DFT results

1. amorphous indium-zinc oxide (1:2 In:Zn), Zn atom (neighbours O at 1.93, 1.95 and 1.98 Å; H at 1.65 Å; nearest metal Zn at 2.77 Å; 1.65 Å from the defect) at interstitial H (charge -1; as H on metal; nearest metals Zn at 1.7 Å, In at 2.0 Å, Zn at 2.7 Å, In at 2.8 Å and Zn at 2.9 Å): r2SCAN ΔSCF (remark: not checked against measurements; a learned potential made the glass; usually not the lowest form at this charge; includes a lasting rearrangement of the glass; without the cell's charged background, about 0.2 eV higher per unit of positive charge) Zn 2p chemical shift in binding energy, referenced to the average of all Zn sites in the defect-free film -0.01 eV
2. amorphous In-Ga-Zn-O (In:Ga:Zn = 5:1:3), Zn atom (neighbours O at 1.93, 1.94 and 1.96 Å; H at 1.70 Å; nearest metal In at 2.96 Å; 1.7 Å from the defect) at interstitial H (charge -1; as H on metal; nearest metals Zn at 1.7 Å, In at 1.9 Å, Zn at 2.5 Å, Ga at 2.9 Å and In at 3.2 Å): r2SCAN ΔSCF (remark: not checked against measurements; a learned potential made the glass; usually not the lowest form at this charge; without the cell's charged background, about 0.2 eV higher per unit of positive charge) Zn 2p chemical shift in binding energy, referenced to the average of all Zn sites in the defect-free film 0.17 eV
3. amorphous HfO₂ film on amorphous In₃GaZn₂O₈, Zn atom (bonded to 3 O at 2.01 to 2.15 Å and 1 In at 2.65 Å; 1.7 Å from the defect's centre; 0.1 Å into the amorphous In3GaZn2O8 from the interface) at an O vacancy (charge 0; 0.4 Å into the amorphous HfO2 from the interface) in a stack: HSE06 ΔSCF (remark: atoms' shifts narrowly missed their lab check; one small model of the interface) defect-induced shift in the Zn 2p binding energy of the same atom -0.33 eV
4. amorphous gallium-zinc oxide (1:5 Ga:Zn), Zn atom (with a share of the trapped electrons; neighbours O at 1.99, 2.00 and 2.19 Å; nearest metal Ga at 2.44 Å; 1.75 Å from the defect) at an O vacancy (charge 0; the missing O was bonded to 1 Ga and 3 Zn; nearest metals Ga at 1.6 Å, Zn at 1.7 Å, Zn at 2.6 Å, Zn at 2.8 Å and Ga at 3.2 Å): LAK ΔSCF on r2SCAN geometries (remark: not checked against measurements; a learned potential made the glass) Zn 2p chemical shift in binding energy, referenced to the average of all Zn sites in the defect-free film 0.06 eV
5. amorphous In-Ga-Zn-O (In:Ga:Zn = 4:1:1), Zn atom (neighbours O at 1.82, 1.90 and 1.92 Å; nearest metal In at 3.01 Å; 2.4 Å from the defect) at an O vacancy (charge +2; the missing O was bonded to 2 In and 1 Zn; nearest metals In at 2.3 Å, Zn at 2.4 Å, In at 2.6 Å, Zn at 2.9 Å and In at 3.1 Å): LAK ΔSCF on r2SCAN geometries (remark: not checked against measurements; a learned potential made the glass; without the cell's charged background, about 0.2 eV higher per unit of positive charge) Zn 2p chemical shift in binding energy, referenced to the average of all Zn sites in the defect-free film 0.56 eV
6. zinc-blende ZnS (F-43m), Ti on Zn's site, charge +2, atom: Zn with 4 S at 2.30 to 2.46 Å, 3.9 Å from the defect: HSE06 ΔSCF on r2SCAN geometries (remark: such values missed their lab check, which had only other elements) Zn 2p binding energy shift with respect to the pristine bulk 0.88 eV
7. amorphous indium-zinc oxide (5:1 In:Zn), Zn atom (neighbours O at 1.89, 1.98 and 2.02 Å; H at 1.69 Å; nearest metal In at 2.88 Å; 1.69 Å from the defect) at interstitial H (charge -1; as H on metal; nearest metals Zn at 1.7 Å, In at 2.0 Å, Zn at 2.5 Å, Zn at 3.2 Å and In at 3.3 Å): LAK ΔSCF on r2SCAN geometries (remark: not checked against measurements; a learned potential made the glass; usually not the lowest form at this charge; without the cell's charged background, about 0.2 eV higher per unit of positive charge) Zn 2p chemical shift in binding energy, referenced to the average of all Zn sites in the defect-free film -0.28 eV
8. amorphous In-Zn oxide (In:Zn = 1:3), Zn atom (neighbours O at 1.95, 1.95, 2.00 and 2.10 Å; nearest metal Zn at 2.86 Å; 2.65 Å from the defect) at an O vacancy (charge +2; the missing O was bonded to 2 In and 1 Zn; nearest metals In at 2.4 Å, In at 2.4 Å, Zn at 2.7 Å, Zn at 3.0 Å and Zn at 3.4 Å): r2SCAN ΔSCF (remark: not checked against measurements; a learned potential made the glass; without the cell's charged background, about 0.2 eV higher per unit of positive charge) Zn 2p chemical shift in binding energy, referenced to the average of all Zn sites in the defect-free film 0.14 eV
9. amorphous gallium-zinc oxide (1:1 Ga:Zn), Zn atom (neighbours O at 1.92, 2.11 and 2.14 Å; H at 1.57 Å; nearest metal Ga at 2.85 Å; 1.57 Å from the defect) at an O vacancy holding one H (charge -1; as H on metal; the missing O was bonded to 1 Ga and 2 Zn; nearest metals Zn at 1.5 Å, Zn at 2.1 Å, Ga at 2.7 Å, Ga at 2.9 Å and Ga at 3.4 Å): LAK ΔSCF on r2SCAN geometries (remark: not checked against measurements; a learned potential made the glass; metals trap two of the electrons; without the cell's charged background, about 0.2 eV higher per unit of positive charge) Zn 2p chemical shift in binding energy, referenced to the average of all Zn sites in the defect-free film 0.30 eV
10. amorphous indium-zinc oxide (1:5 In:Zn), Zn atom (with a share of the trapped electrons; neighbours O at 1.95 and 1.97 Å; nearest metal Zn at 2.36 Å; 2.09 Å from the defect) at an O vacancy (charge 0; the missing O was bonded to 1 In and 3 Zn; nearest metals Zn at 1.6 Å, Zn at 2.1 Å, Zn at 2.3 Å, In at 2.6 Å and Zn at 3.3 Å): HSE06 ΔSCF on r2SCAN geometries (remark: not checked against measurements; a learned potential made the glass) Zn 2p chemical shift in binding energy, referenced to the average of all Zn sites in the defect-free film 0.53 eV
11. amorphous Ga-Zn oxide (Ga:Zn = 1:2), metal atom (of those within 4 Å) whose 1s level changes most at an O vacancy (charge +2): r2SCAN ΔSCF (remark: not checked against measurements; a learned potential made the glass; without the cell's charged background, about 0.2 eV higher per unit of positive charge; most sites include a lasting rearrangement of the glass) Zn 2p binding energy minus its mean value in the defect-free film (averaged over 25 Zn sites) 0.51 eV, Zn 2p CLS (min. of 25 Zn sites, site BE minus average Zn BE in the defect-free film) -1.01 eV, Eb(Zn 2p, highest of 25 Zn sites) − Eb(Zn 2p, defect-free film mean) 1.09 eV, mean Zn 2p core-level binding-energy shift over the 14 sites bonded to 3 O (relative to the Zn mean in the defect-free film) 0.73 eV, mean Zn 2p core-level binding-energy shift over the 11 sites bonded to 4 O (relative to the Zn mean in the defect-free film) 0.23 eV
12. amorphous In-Ga-Zn-O (In:Ga:Zn = 5:1:6), Zn atom (neighbours O at 1.97, 1.99 and 2.05 Å; H at 1.64 Å; nearest metal Zn at 2.83 Å; 1.64 Å from the defect) at interstitial H (charge -1; as H on metal; nearest metals Zn at 1.6 Å, In at 2.0 Å, In at 3.3 Å, In at 3.3 Å and Zn at 3.4 Å): r2SCAN ΔSCF (remark: not checked against measurements; a learned potential made the glass; usually not the lowest form at this charge; without the cell's charged background, about 0.2 eV higher per unit of positive charge) Zn 2p chemical shift in binding energy, referenced to the average of all Zn sites in the defect-free film -0.30 eV